Simulation summary

* Al₄CuAg₂ [Imm2, #44]: PET-OMAD-S (machine-learned potential) ΔHf -0.05 eV per atom